First-principles data

With PBEsol+D3(BJ), we obtain for AlGaGe2Se2 (P2/m, No. 10) (remark: doubtful: it includes the strain energy of another functional's geometry) a GaGeSe–AlGeSe mixing energy (R-3m endmembers as reference) of -2.908 meV/atom.